Computed values

Q: What does r2SCAN meta-GGA give for Sr incorporated on the La sublattice in orthorhombic Al5AuPtLa in Imm2 (1 in 4)?
A: The a-axis length is 4.155 Å, the b lattice parameter is 7.328 Å, the cell parameter along the c axis is 9.969 Å, the mean distance between the dopant and its 18 nearest neighbours is 3.510 Å and the volume change per atom is 0.316 %.

Q: What does vdW-DF2 give for a neutral interstitial B atom in orthorhombic Sn4As3S in Cmmm (32-atom cell)?
A: The DOS within ~0.4 eV of EF is 0.377 states/eV per atom.

Q: What does DD-r2SCANH give for anti-Ruddlesden–Popper Bi2Ca4O?
A: The computed band gap Eg is 1.59 eV.

Q: What does PET-OMAD-S (machine-learned potential) give for a neutral Ca-site vacancy in tetragonal Ru2CaC2 in I4/mmm (25-atom cell, from the pure elements)?
A: The formation energy E_f is 2.84 eV.

Q: What does GGA-PBEsol give for a neutral La-site vacancy in orthorhombic NiLaO3 in Imma (40-atom cell)?
A: The DOS within ~0.4 eV of EF is 0.529 states/eV per atom, the net μ_spin per cell is 0.000 μ_B and the maximum site-projected spin moment is 0.000 μ_B.

Task: estimate the GGA-PBEsol result for the tetragonal Pt2MnZr(100) surface in I4/mmm (8.0 Å film).
Answer: DOS within ~0.2 eV of EF 0.819 states/eV per atom, near-EF spin polarization -37.98 % and maximum site-projected spin moment 4.175 μ_B

Task: estimate the GGA-PBEsol result for monoclinic Sc10Sb3As5Se2 in Pm.
Answer: volume per atom 21.2 Å³ per atom

Task: estimate the r2SCAN meta-GGA result for a film with its surfaces parallel to the (100) planes of CuPd2Hf (about 8 Å thick ({110} on the underlying tetragonal axes), with Au for the outermost Cu).
Answer: work function 4.41 eV

Task: estimate the TM result for the orthorhombic NiCr2B2(100) surface in Immm (10.6 Å film).
Answer: work function 4.65 eV

Task: estimate the r2SCAN+rVV10 result for the (110) surface of MnCoO4 in Imma (8.0 Å film) (remark: doubtful: the run may have ended in a false, metastable or unconverged electronic or spin state).
Answer: maximum site-projected spin moment 2.629 μ_B

Q: What does optB88-vdW give for Al incorporated on the Ru sublattice in CsCl-type RuTi (1 in 16)?
A: The DOS within ~0.4 eV of EF is 0.402 states/eV per atom.

Task: estimate the rev-vdW-DF2 result for orthorhombic Mo3NbS4Se4 in Pmm2.
Answer: DOS within ~0.4 eV of EF 0.335 states/eV per atom

Task: estimate the r2SCAN+D3(BJ) result for the rhombohedral Cu2PdSc4Mg(11-20) surface in R-3m (11.7 Å film) (remark: doubtful: it includes the strain energy of another functional's geometry).
Answer: γ_surf 1.52 J/m²

Q: What does HSE06+D3(BJ) give for trigonal Ga3In3Se5Te in P3m1?
A: The computed width of the largest electronic gap close to EF is 1.072 eV and the computed energy of the lowest unoccupied state relative to the highest occupied state is 1.072 eV.

Task: estimate the r2SCAN meta-GGA result for triclinic Be4Sn4P6BiSb in P1.
Answer: electron effective mass 0.37 m₀

Task: estimate the SG4 result for In incorporated on the Zn sublattice in cubic ZnNi4Mg in F-43m (1 in 4).
Answer: energy of substitution -0.24 eV

Task: estimate the GGA-PBEsol result for the (010) surface plane of monoclinic YNbO4 (yttrium niobate) in P2/c (16.2 Å film).
Answer: γ_surf 1.44 J/m²

Task: estimate the HSE06 hybrid DFT result for Cd incorporated on the In sublattice in cubic double perovskite InKCs2Cl6 (1 in 4).
Answer: energy of substitution 3.11 eV

Task: estimate the PET-MAD-S 1.6 (machine-learned potential) result for cubic RuWNbTa in F-43m.
Answer: Hill-averaged shear modulus GH 95.65 GPa, VRH Young's modulus 246.2 GPa, stiffness matrix element C11 337.6 GPa, stiffness matrix element C12 119.8 GPa, stiffness matrix element C44 87.70 GPa and Voigt-Reuss-Hill Poisson ratio ν_VRH 0.287

Task: estimate the SOGGA11 result for Ru incorporated on the Ir sublattice in rhombohedral Al4RhIr2Ca in R-3m (12.5% Ru).
Answer: DOS within ~0.4 eV of EF 0.235 states/eV per atom

Task: estimate the HSE06 hybrid DFT result for the tetragonal PtCoSr2O6(100) surface in I4/m (7.9 Å film).
Answer: maximum site-projected spin moment 2.522 μ_B

Q: What does HSE06 hybrid DFT give for tetragonal AuPt2 in I4/mmm?
A: The DOS within ~0.2 eV of EF is 0.869 states/eV per atom and the Fermi-surface average of vF is 4.893 10⁵ m/s.

Task: estimate the GGA-PBEsol result for hexagonal RuB (ruthenium monoboride) in P6_3/mmc.
Answer: volume per atom 10.0 Å³ per atom

Task: estimate the r2SCAN meta-GGA result for rhombohedral WInTl2O3F3 in R3 (remark: doubtful).
Answer: electron effective mass 1.93 m₀

Task: estimate the HSE06 hybrid DFT result for the (001) surface of TaRhP in Pnma (14.3 Å film).
Answer: DOS within ~0.2 eV of EF 0.523 states/eV per atom

Task: estimate the r2SCAN meta-GGA result for In incorporated on the Mg sublattice in orthorhombic IrMg2Ca in Cmcm (1 in 16).
Answer: energy of substitution -0.40 eV

Q: What does BEEF-vdW give for In incorporated on the Sn sublattice (next to 2 Si and 2 Sn) in orthorhombic Sn3Ge8Si in Pmm2 (1 in 12) (remark: doubtful: it includes the strain energy of another functional's geometry)?
A: The energy of substitution is 0.10 eV.

Q: What does GGA-PBEsol give for Sn incorporated on the Ta sublattice in orthorhombic Ta2O5 (tantalum pentoxide) in Cmmm (1 in 8)?
A: The energy of substitution is 6.18 eV.

Q: What does r2SCAN meta-GGA give for tetragonal Pb2BeMgP4 in I-4?
A: The volume per atom is 23.5 Å³ per atom.

Q: What does r2SCAN meta-GGA give for the (100) surface plane of orthorhombic LaGe (lanthanum monogermanide) in Cmcm (6.8 Å film)?
A: The γ_surf is 1.29 J/m².

Q: What does r2SCAN meta-GGA give for orthorhombic Al3Ag in Pmmn?
A: The DOS within ~0.2 eV of EF is 0.280 states/eV per atom.

Task: estimate the HSE12 result for the orthorhombic AgCaSb(010) surface in Pnma (4.6 Å film) (remark: doubtful: it includes the strain energy of another functional's geometry).
Answer: γ_surf 0.74 J/m²